Computed values

## unsupported (100) nanosheet comprising 6 cationic layers of m-Hf₀.₅Zr₀.₅O₂ (P21/c), Hf and Zr planes interleaved one by one, -3% applied biaxial strain, both faces bare
r2SCAN+rVV10 results
remark: not checked against measurements; the k-mesh can miss a band edge
electron affinity (from the bulk band edge, mean of both faces): 3.17 eV

## unsupported (1̄01) nanosheet comprising 8 cationic layers of m-HfO₂ (P21/c), relaxed in-plane lattice parameters, as-cut surface areas, clean surfaces
r2SCAN+rVV10 results
remark: not checked against measurements; the k-mesh can miss a band edge
electron affinity (from the bulk band edge, mean of both faces): 2.56 eV

## isolated TiO₂(001) slab of 6 cation layers cleaved from bulk anatase (I41/amd), 2×2 cell, with 1 × (O replaced by 2 Cl) on each face per 57 Å² cell
one-shot HSE06 on r2SCAN+rVV10 orbitals and geometries results
remark: not checked against measurements; one-shot gaps come out too wide in this compound; the k-mesh can miss a band edge
electron affinity (mean of both faces): 5.11 eV
calculated band gap (counting any surface states): 3.0 eV

## a free-standing (011) film of 8 cation layers cut from monoclinic (P21/c) ZrO2, with 1 × (O replaced by NH) on each face per 38 Å² cell
r2SCAN+rVV10 results
remark: not checked against measurements; sensitive to the arrangement of H; the k-mesh can miss a band edge
electron affinity (from the bulk band edge, mean of both faces): 2.19 eV